Simulation summary

Task: estimate the rev-vdW-DF2 result for atomic I adsorbed on Co/Si-terminated CoSi(100) precovered with 1.9 (Cp) per nm² (1.56 nm² cell).
Answer: nearest surface Co distance from adsorbate I 2.58 angstrom and nearest surface Si distance from adsorbate I 2.93 angstrom

Q: What does HISS give for a C dangling bond back-bonded to three Si atoms near the interface of SiO$_2$ on the polar (0001) and (000-1) faces of 4H-SiC (0.8 Å into the 4H-SiC from interface 2, the C face, (000-1), of 4H-SiC against SiO2, total charge -1, reaction: C-H + H in a bond of the channel → bare C + H2) (remark: one path at one site in one model; the bonds that change differ from those named; only one step of a longer route, starting from an intermediate; the same calculation in HSE06 missed its lab check)?
A: The reaction energy, ΔE is 1.61 eV.

Task: estimate the LDA on r2SCAN+rVV10 geometries result for an orthorhombic (Pca2_1) ZrO$_2$(111) ferroelectric capacitor with Ru(0001) electrodes at zero bias (6 cation planes thick, hcp Ru strained to fit the film, abrupt single-domain model, polarization counted from cubic fluorite, with 1/2 O removed and 1/2 F added for each outermost cation at its top interface, polarized away from the top interface) (remark: not checked against measurements).
Answer: out-of-plane electric field E$_z$ inside the film (negative if antiparallel to P) 2.8 MV/cm

Q: What does r2SCAN meta-GGA give for a substitutional Ni atom in Ge (in its lowest form at each charge) (remark: the spin is unsure)?
A: The (2-/-) charge transition level above the VBM is 0.34 eV, the pressure coefficient of ε(-1/-2) − E$_V$ is 20 meV/GPa and the d[E$_C$ − ε(-1/-2)]/dP is 26 meV/GPa.
Measurements on Ge (Fd-3m) find a defect level above the valence band of 0.22 eV (for Ni, double acceptor, first ionization).

Q: What does r2SCAN meta-GGA give for Si on Ga's site with added H near the interface of Si3N4 on the polar faces of Al0.25Ga0.75N (3.2 Å into the Al0.25Ga0.75N from interface 1, the metal face, (0001), of Al0.25Ga0.75N against Si3N4) (remark: one site in one model; not checked against measurements)?
A: The E$_{bind}$(H) (isolated-atom reference, exothermic positive, E$_F$ = E$_{CBM}$ of Al$_{0.25}$Ga$_{0.75}$N) is 1.51 eV.

Task: estimate the r2SCAN meta-GGA result for an O atom (bonded to 2 In and 1 Ga; 3.29 Å from the defect) at interstitial H (charge -1; as H on metal; nearest metals Zn at 1.6 Å, In at 2.0 Å, In at 2.7 Å, Ga at 3.1 Å and In at 3.4 Å) in amorphous multicomponent oxide with In, Ga and Zn cations in a mole ratio of 3:1:1 (remark: such values missed their lab check; a learned potential made the glass; usually not the lowest form at this charge).
Answer: ¹⁷O quadrupole coupling C_Q (eQV_zz/h) 5.52 MHz and quadrupolar asymmetry parameter η$_Q$ 0.32

Q: What does HSE06 hybrid DFT give for the F–Mg complex (F$_{\mathrm{O}}$–Mg$_{\mathrm{Ga}}$) in β-Ga$_2$O$_3$ (charge +1, spin 1/2, on the O site with 3 Ga at a mean 1.91 Å and the Ga site with 6 O at a mean 2.00 Å, about C1 symmetry, nucleus: Mg with 5 O at 1.96 to 2.13 Å and 1 F at 2.11 Å, part of the defect, 2.13 Å from the atom with the most spin) (remark: the isotropic part lacks core polarization)?
A: The A$_{iso}$(²⁵Mg) is 2.20 MHz and the axial component b of the ²⁵Mg hyperfine tensor (A$_∥$ = A$_{iso}$ + 2b) is -0.29 MHz.

Task: estimate the HSE06 hybrid DFT result for the Ti–N complex (Ti$_{\mathrm{Hf}}$–N$_{\mathrm{i}}$) in baddeleyite-type HfO$_2$ (net spin 1 μB at charge 0 and 0 μB at charge -1) (remark: one charge is never the lowest (negative U); such barriers missed their lab check, and real ones can be far lower).
Answer: classical barrier for electron capture at charge state 0 (configuration-coordinate diagram) 0.51 eV and Marcus electron-capture barrier, q = 0 0.45 eV

Task: estimate the r2SCAN meta-GGA result for ZrO$_2$:(Ge,Ce) in the polar Pca2₁ phase, on 3.12% and 3.12% of cation sites respectively (stress-free, one quasi-random Zr30GeCeO64 cell, uniform polarization reversal with oxygen crossing the cation planes, through Pbcm) (remark: the same calculation in r2SCAN+rVV10 missed its lab check; real films switch at far lower fields).
Answer: intrinsic coercive field for forward switching, from the steepest slope of the energy path 15.1 MV/cm and homogeneous-switching coercive field from the path's steepest slope, backward 15.3 MV/cm

Task: estimate the PBEsol ΔSCF on HSE06 geometries result for an O atom (bonded to 1 H at 0.97 Å, 1 Ga at 1.88 Å, 1 Zn at 1.96 Å and 1 In at 2.30 Å; bonded to the added H; 4.2 Å into the amorphous InGaZn4O7 from the interface) at C on O's site with added H (charge +7; 2.8 Å into the amorphous InGaZn4O7 from the interface) in a stack of amorphous Al$_2$O$_3$ film on amorphous InGaZn$_4$O$_7$ (remark: atoms' shifts narrowly missed their lab check; one small model of the interface; includes a wider rearrangement of the stack; an unsure alignment; atoms move off their sites).
Answer: ΔBE(O 1s) vs. the interior mean of defect-free amorphous InGaZn$_4$O$_7$ 2.72 eV, O 1s binding energy shift due to initial-state effects, relative to the line averaged over the interior of the amorphous InGaZn$_4$O$_7$ before the defect is introduced 1.77 eV and final-state relaxation component of the oxygen 1s photoemission shift from the average line inside the amorphous InGaZn$_4$O$_7$ before the defect is introduced 0.95 eV

Q: What does r2SCAN+rVV10//rev-vdW-DF2 give for the reaction Ru(cymene)(chd)* + O* → Ru(cymene)* + cyclo[CH(O)CH2CH2CHCHCH]* on Ru(10-11) (chd: 1,3-cyclohexadiene, cymene: p-cymene) (remark: this method puts whole depositions too far uphill)?
A: The reaction energy with each species adsorbed separately is -2.48 eV.

Q: What does HSE06 hybrid DFT give for the La–N complex (La$_{\mathrm{Zr}}$–N$_{\mathrm{O}}$) in m-ZrO$_2$ (charge -1, spin 1/2, on the O site with 4 Zr at a mean 2.21 Å, about C1 symmetry, nucleus: O with 4 Zr at 2.12 to 2.36 Å, 2.6 Å from the atom with the most spin) (remark: this charge is never the stable one)?
A: The isotropic ¹⁷O HFCC is -14.4 MHz, the axial component of the ¹⁷O hyperfine tensor, (A∥ − A$_{iso}$)/2 is -5.62 MHz, the oxygen-17 quadrupole coupling constant (QCC) is -0.85 MHz, the electric field gradient asymmetry parameter is 0.68, the N↑ − N↓ in the atom's Voronoi cell is 0.032 electrons and the net s-electron spin within the atom's projector augmented-wave sphere is 0.002 electrons.